crystal  space group  case  theory  remark  result
C1b MnPtSn  -  -  DFT (r2SCAN)  -  shear modulus 31 GPa; Young's modulus 84 GPa
MnFeSi5  Cmcm, orthorhombic  -  DFT (r2SCAN)  -  formation energy -0.16 eV/atom
La8Fe4Ti4GeAsP2N12  Pm, monoclinic  -  DFT (r2SCAN)  -  largest atomic moment 2.82 μB; magnetisation 0.02 T; size of the spin polarisation at Fermi level 51 %; lead of parallel spins over the best other order -198 meV per magnetic atom
K3MnGa2O6(OH)4  C2, monoclinic  -  DFT (r2SCAN)  -  net magnetic moment 0.00 μB/atom
ReTe2Cl12  P-1, triclinic  -  hybrid DFT (HSE06)  -  calculated least direct gap 2.62 eV
Ru3Rh  P6_3/mmc, hexagonal  -  DFT (PBEsol)  -  density 12.58 g/cm³; states at Fermi level 0.86 per eV per atom
K2CdSn  Cmcm  -  DFT (r2SCAN)  -  density 3.39 g/cm³; energy above competing phases -52 meV/atom
Ca3RhBi3  Pmn2_1, orthorhombic  -  r2SCAN+rVV10  -  formation energy -0.79 eV/atom
CaCoCrVSe6  P-1, triclinic  -  DFT (r2SCAN)  the magnetic order is undecided  net magnetic moment 0.41 μB/atom
K2TlBi2F10  Pmmm  -  DFT (r2SCAN)  -  density 6.02 g/cm³; energy above competing phases 35 meV/atom; cohesive energy 3.75 eV/atom
K8Ag2WS8  C2, monoclinic  -  DFT (r2SCAN)  -  net magnetic moment 0.00 μB/atom
TiTa4Se5S3  P6_3mc, hexagonal  double counting: fixed, bands: pbesol, kelvin: 600  PBEsol+DMFT at 600 K with a fixed double counting, paramagnetic  -  paramagnet's gap by DMFT 0.0 eV; mass enhancement by DMFT 2.00; electronic heat capacity coefficient γ by DMFT, per formula unit 19.4 mJ/(mol K²); paramagnet's largest lasting local moment along one axis by DMFT 0.75 μB; largest instantaneous local moment along one axis by DMFT 1.60 μB